Computed values

crystal  system  theory  remark  result
chd adsorbed on Mo(110) precovered with 2.3 (EtCp) per nm²  1.75 nm² cell, chd: 1,3-cyclohexadiene  RPBE//rev-vdW-DF2  the same calculation in rev-vdW-DF2 missed its lab check on clean surfaces  adsorbate binding energy (negative = attractive) 1.33 eV
Zn(C₂H₅)₂ on acac-precovered Rh(111) (1.9 acac/nm²)  1.57 nm² cell, acac: acetylacetonate  optB88-vdW//rev-vdW-DF2  the same calculation in rev-vdW-DF2 missed its lab check on clean surfaces; an adsorbed state may be short-lived; only a state on top of the layer, and a chemisorbed one may have been missed; it may split as it lands  adsorbate binding energy (negative = attractive) -0.58 eV
Si₂H₆ adsorbed on the F-precovered Si-terminated C54-TiSi₂(111) surface (15.4 F/nm²)  in-plane cell area 1.36 nm²  RPBE//rev-vdW-DF2  the same calculation in rev-vdW-DF2 missed its lab check on clean surfaces; the surface itself rearranges; the layer rearranges into a lower form than its reference; it may split as it lands; the layer has a lower arrangement that the search missed; may include a further rebuilding of the surface  adsorbate binding energy (negative = attractive) 0.18 eV
CH₃OH adsorbed on the MeCp-precovered Ir(211) surface (1.6 MeCp/nm²)  in-plane cell area 1.82 nm²  optB88-vdW//rev-vdW-DF2  the same calculation in rev-vdW-DF2 missed its lab check on clean surfaces  adsorbate binding energy (negative = attractive) -0.83 eV
SiH(CH₃)₃ adsorbed on O-precovered Ru(0001) with 9.8 O atoms per nm²  in-plane cell area 1.02 nm²  RPBE//rev-vdW-DF2  the same calculation in rev-vdW-DF2 missed its lab check on clean surfaces  adsorbate binding energy (negative = attractive) -0.27 eV
Al(C2H5)2(hfac) adsorbed on Al/Cu-terminated θ-CuAl2(101)  hfac: hexafluoroacetylacetonate  RPBE//rev-vdW-DF2  the same calculation in rev-vdW-DF2 missed its lab check  adsorbate binding energy (negative = attractive) 0.33 eV; formation energy relative to Al(s), CH₄(g), H₂O(g), HF(g) and H₂(g) 13.31 eV
Ti(NMe2)4 adsorbed on fluorinated bixbyite Y2O3(111), with 3.1 bridging F per nm²  coverage 0.52 × 10¹⁴ cm⁻², molecular state  r²SCAN+rVV10  not checked against measurements  electronic adsorption energy ΔE_ads, exothermic negative -2.06 eV
RuF₅ on Al-terminated RuAl(100) with 14.9 preadsorbed Al atoms per nm²  in-plane cell area 1.07 nm²  r²SCAN+rVV10//rev-vdW-DF2  the same calculation in rev-vdW-DF2 missed its lab check on clean surfaces; the surface itself rearranges; it may split as it lands; the layer is metastable  adsorbate binding energy (negative = attractive) -7.96 eV; coverage-induced change in adsorption energy from the clean surface (positive if weaker) 1.25 eV
Hf(MeCp)2Me(OMe) adsorbed on amorphous SiO2 with 4.1 Si-CH3 per nm²  coverage 0.69 × 10¹⁴ cm⁻², molecular state  HSE06-D3//r²SCAN+rVV10  not checked against measurements; one small patch, and a learned potential made the glass  electronic adsorption energy ΔE_ads, exothermic negative -0.96 eV
atomic Cl adsorbed on Al-terminated Ni2Al3(10-11)  -  rev-vdW-DF2  this method missed its lab check  adsorbate binding energy (negative = attractive) -4.35 eV; E_f (vs. HCl(g), H₂(g)) -2.07 eV
SiHCl3 adsorbed on bare InP(110)  coverage 0.68 per nm², intact  HSE06-D3//r²SCAN+rVV10  the same calculation in r2SCAN+rVV10 missed its lab check; at best metastable, as a reacted form is lower in r2SCAN+rVV10  electronic adsorption energy ΔE_ads, exothermic negative -0.82 eV
MeOH adsorbed on Ge(111), with one H on each top Ge atom  coverage 0.80 × 10¹⁴ cm⁻², molecular state  r²SCAN+rVV10  not checked against measurements  electronic adsorption energy ΔE_ads, exothermic negative -0.21 eV
MoI₄ on CH₃-precovered (6.5 nm⁻²) Si-terminated tetragonal MoSi₂(112)  in-plane cell area 1.24 nm²  RPBE//rev-vdW-DF2  the same calculation in rev-vdW-DF2 missed its lab check on clean surfaces; the surface itself rearranges; the layer has a lower arrangement that the search missed; may include a further rebuilding of the surface  adsorbate binding energy (negative = attractive) 0.18 eV
Co(acac)2 adsorbed on Co/Si-terminated CoSi(100) precovered with 2.6 N(CH3)2 per nm²  1.56 nm² cell, acac: acetylacetonate  RPBE//rev-vdW-DF2  the same calculation in rev-vdW-DF2 missed its lab check on clean surfaces  adsorbate binding energy (negative = attractive) 1.66 eV; coverage-induced change in adsorption energy from the clean surface (positive if weaker) 1.89 eV
SiH₃CH₃ adsorbed on the Si-terminated Mo₃Si(110) surface pre-covered by 17.7 F nm⁻²  in-plane cell area 1.35 nm²  optB88-vdW//rev-vdW-DF2  the same calculation in rev-vdW-DF2 missed its lab check on clean surfaces; the surface itself rearranges  adsorbate binding energy (negative = attractive) -0.37 eV
H₂ on I-precovered (7.3 nm⁻²) Al-terminated γ-TiAl(110)  in-plane cell area 1.37 nm²  RPBE//rev-vdW-DF2  the same calculation in rev-vdW-DF2 missed its lab check on clean surfaces; the surface itself rearranges; the layer rearranges into a lower form than its reference; an adsorbed state may be short-lived; the search may have missed a lower arrangement of the layer; may include a further rebuilding of the surface  adsorbate binding energy (negative = attractive) 0.00 eV; coverage-induced change in adsorption energy from the clean surface (positive if weaker) 0.00 eV
Ni(CH₂CHCH₂)₂ adsorbed on the N(CH₃)₂-precovered (2.6 nm⁻²), Ni/Si-terminated NiSi(111) surface  in-plane cell area 1.16 nm²  rev-vdW-DF2  this method missed its lab check on clean surfaces; the layer rearranges into a higher form than its reference, and a lower one may exist  adsorbate binding energy (negative = attractive) -1.61 eV
SiH₄ adsorbed on the Si-terminated NbSi₂(101̄2) surface pre-covered by 6.5 Br nm⁻²  in-plane cell area 1.53 nm²  optB88-vdW//rev-vdW-DF2  the same calculation in rev-vdW-DF2 missed its lab check on clean surfaces; the surface itself rearranges  adsorbate binding energy (negative = attractive) -0.28 eV
InMe3 adsorbed on GaN(10-10), with one NH2 on each top Ga and one H on each top N  coverage 1.01 × 10¹⁴ cm⁻², molecular state  ωB97M-V//r²SCAN+rVV10  not checked against measurements  electronic adsorption energy ΔE_ads, exothermic negative -1.14 eV
SiMe3(NHSiMe3) adsorbed on bare bixbyite In2O3(111)  coverage 0.56 per nm², intact  r²SCAN+rVV10  not checked against measurements; at best metastable, as a reacted form is lower in r2SCAN+rVV10  electronic adsorption energy ΔE_ads, exothermic negative -1.39 eV
SiH3(NiPr2) adsorbed on bare hexagonal La2O3(0001)  coverage 0.83 per nm², intact  rev-vdW-DF2//r²SCAN+rVV10  not checked against measurements  electronic adsorption energy ΔE_ads, exothermic negative -0.80 eV
SiH₄ on CO-precovered (9.6 nm⁻²) Si-terminated tetragonal WSi₂(112)  in-plane cell area 1.24 nm²  r²SCAN+rVV10//rev-vdW-DF2  the same calculation in rev-vdW-DF2 missed its lab check on clean surfaces; the surface itself rearranges; the layer rearranges into a lower form than its reference; the layer has a lower arrangement that the search missed; the search may have missed a lower arrangement of the layer; may include a further rebuilding of the surface; the layer is metastable  adsorbate binding energy (negative = attractive) -0.21 eV; coverage-induced change in adsorption energy from the clean surface (positive if weaker) 0.01 eV
Al(C₂H₅)₃ adsorbed on (110)-oriented, Al/Rh-terminated RhAl after predeposition of 15.8 Al atoms per nm²  in-plane cell area 1.01 nm²  optB88-vdW//rev-vdW-DF2  the same calculation in rev-vdW-DF2 missed its lab check on clean surfaces; the surface itself rearranges  adsorbate binding energy (negative = attractive) -1.47 eV; coverage-induced change in adsorption energy from the clean surface (positive if weaker) 0.25 eV
SiMe3(NMe2) adsorbed on β-Si3N4(0001) with 6.0 Si-H and 6.0 NH per nm²  coverage 0.67 × 10¹⁴ cm⁻², molecular state  r²SCAN+rVV10  not checked against measurements  electronic adsorption energy ΔE_ads, exothermic negative -0.57 eV
CH2F2 adsorbed on bare monoclinic HfO2(-111)  coverage 0.76 per nm², intact  r²SCAN+rVV10  not checked against measurements  electronic adsorption energy ΔE_ads, exothermic negative -0.88 eV
aniline adsorbed on bare tetragonal SrTiO3(001), SrO-ended  coverage 0.83 per nm², intact  HSE06-D3//r²SCAN+rVV10  the real surface's reconstruction is left out  electronic adsorption energy ΔE_ads, exothermic negative -1.18 eV
O₂ adsorbate on a clean TiO₂(001) substrate (anatase phase)  coverage 0.78 × 10¹⁴ cm⁻², molecular state  ωB97M-V//r²SCAN+rVV10  not checked against measurements; the real surface's reconstruction is left out; the surface is metastable, as it has a lower form  electronic adsorption energy ΔE_ads, exothermic negative -0.15 eV
EtCpH adsorbed on Si-terminated NiSi2(111) precovered with 13.0 Si per nm²  1.15 nm² cell, EtCpH: 1-ethylcyclopentadiene  rev-vdW-DF2  this method missed its lab check on clean surfaces; the surface itself rearranges  adsorbate binding energy (negative = attractive) -1.66 eV; coverage-induced change in adsorption energy from the clean surface (positive if weaker) -0.20 eV
SiHMe3 adsorbed on Si(111), with one CH3 on each top Si atom  coverage 0.87 × 10¹⁴ cm⁻², molecular state  rev-vdW-DF2//r²SCAN+rVV10  not checked against measurements  electronic adsorption energy ΔE_ads, exothermic negative -0.26 eV
SiH4 adsorbed on Si-terminated MnP-type RhSi(011) (axes b < a < c) precovered with 12.6 Si per nm²  1.58 nm² cell  r²SCAN+rVV10//rev-vdW-DF2  the same calculation in rev-vdW-DF2 missed its lab check on clean surfaces; the search may have missed a lower arrangement of the layer  adsorbate binding energy (negative = attractive) -0.26 eV
Al(C2H5)3 adsorbed on Al/Sc-terminated Al3Sc(111) precovered with 3.4 N(CH3)2 per nm²  1.16 nm² cell  rev-vdW-DF2  this method missed its lab check on clean surfaces  adsorbate binding energy (negative = attractive) -0.57 eV
SiH(CH₃)₃/Pt(111)  -  rev-vdW-DF2  this method missed its lab check  adsorbate binding energy (negative = attractive) -0.52 eV; ΔE_form with CH₄, SiH₄ and H₂ gases as the energy reference 0.17 eV